DFT results

reaction Si2H6* → 2 SiH3* on Si-terminated ZrSi2(021) (axes c < a < b)
functional: RPBE//rev-vdW-DF2
remark: DFT didn't follow the whole path
transition-state energy relative to the gas-phase reactant: 0.40 eV

unsupported (001) nanosheet comprising 6 cationic layers of orthorhombic Pca21-HfO$_{2}$, biaxially strained by -3%, positive and negative faces capped with OH⁻ and H⁺ respectively, 1 of each per 25 Å² cell, polar axis [001]
functional: LDA on r2SCAN+rVV10 geometries
remark: not checked against measurements
E$_{surf}$ (mean of both faces, relative to the equally strained crystal and free H2O at 0 K): 1.38 J/m²
energy relative to the bulk monoclinic (P21/c) phase without strain and free H2O at 0 K: 452.8 meV per cation
E$_{rel}$ of the parent bulk at equal strain (ref. unstrained bulk m-phase, P21/c): 100.3 meV per cation

first intermediate in the aqueous cleavage of the Si-O bond of SiF3-OSi(OH)3 (a cluster model of SiO2) by H3PO4 with H3O⁺, 3 further explicit waters, etchant at 1 mol/L, its parts already together, associative path; at this point: adduct
functional: ωB97M-V/SMD//B3LYP-D4
WBI(Si–O_leaving): 0.69
IAO-derived charge of the silicon center: 2.04 e
IAO atomic charge on the departing O atom: -1.02 e

non-crystalline In–Ga–Zn oxide with [In]:[Ga]:[Zn] = 4:2:3, In atom (bonded to 6 O at 2.10 to 2.36 Å), undefected host, quenched structure no. 4
functional: HSE06 on r2SCAN geometries
remark: such values missed their lab check, which had only other elements; a learned potential made the glass
C_Q(¹¹⁵In): 220 MHz

monoclinic (P21/c) Hf0.5Zr0.5O2 with Be on 3.12% of the cation sites and compensating vacancies on 1.56% of the O sites, stress-free, one quasi-random Zr16Hf15BeO63 cell
functional: HSE06 on r2SCAN+rVV10 geometries
remark: not checked against measurements
energy of the highest filled state with respect to the polar Pca2_1 phase's, with the anions as the alignment reference: 0.02 eV
conduction band minimum relative to that of the polar Pca21 phase (aligned at the anions): -0.15 eV

isolated neutral C–Kr atom pair, lowest electronic state obtained, classical binary collision, repulsive part of the potential only, energy in the centre-of-mass frame
functional: scalar-relativistic LDA
remark: not checked against measurements
momentum-transfer cross section at 100 eV: 2.55 Å²
momentum-transfer cross section at 300 eV: 1.42 Å²
momentum-transfer cross section at 1000 eV: 0.629 Å²
momentum-transfer cross section at 3000 eV: 0.266 Å²

NH$_{2}$/NH-terminated amorphous Si$_{3}$N$_{4}$ (4.3 NH$_{2}$/nm², 4.3 NH/nm²), H2 adsorbed on a full inhibitor layer of acetylacetone (enol) (bound by Hacac + NH2* → C5H7O2* + NH3; 3.4 per nm²), 1.16 nm² periodic slab model
functional: transition-state theory on rev-vdW-DF2//r2SCAN+rVV10
remark: r2SCAN+rVV10 missed its lab check on layers' densities and losses; one patch of a glass that a learned potential made; the slab has a lower form
log10 of the rate constant for non-dissociative desorption in s⁻¹ at 150 °C: 12.9
log10 of the rate constant for non-dissociative desorption in s⁻¹ at 250 °C: 12.9
log10 of the rate constant for non-dissociative desorption in s⁻¹ at 350 °C: 12.9
log10 of the rate constant for non-dissociative desorption in s⁻¹ at 450 °C: 12.8

Mo_i in amorphous TiO$_{2}$, lowest-energy site per supercell, averaged over supercells
functional: r2SCAN meta-GGA
remark: not checked against measurements; a learned potential made the glass
transition level ε(6+/5+) measured from the VBM: 2.04 eV